DFT results

W$_{8}$Pt (I4/mmm, tetragonal), P = 16 GPa | PBEsol | D(E) averaged from about 0.2 eV below to about 0.2 eV above E$_{F}$: 0.789 states/eV per atom
Ti2CoNiSi2 (R3m) | PBEsol | K$_{0}$: 155 GPa
Mo$_{4}$Rh$_{8}$Co$_{3}$Ni (Cm, monoclinic), (010) plane strained biaxially by -1% | r²SCAN (remark: doubtful) | mean atomic volume: 13.2 Å3/atom
Pb$_{5}$HgSeTe$_{5}$ (P3m1, trigonal) | PET-OMAD-S (machine-learned potential) | formation energy per atom: -0.32 eV per atom
NbVBr$_{6}$ (Fm$\bar{3}$m, cubic), P = 1 GPa | PET-OMat-S (machine-learned potential) | mean atomic volume: 34.2 Å3/atom
ilmenite-type zinc tin trioxide, under uniaxial strain of -3% in the [0001] direction | CHGNet 0.3.0 (machine-learned potential) | E$_{strained}$ − E$_{unstrained}$: 3.235 meV atom⁻¹ | stress along the uniaxial loading direction (positive for tension): -2.903 GPa
RbYbSe2 (R-3m), on the lattice of RbEuSe2 | HSE06 (remark: 4f levels left out) | calculated direct band gap: 3.601 eV
Al2SnGeSb2Te8 (Pm) | vdW-DF2 (remark: doubtful: the gap is so narrow that the bands may be crossed or inverted) | calculated direct band gap: 0.411 eV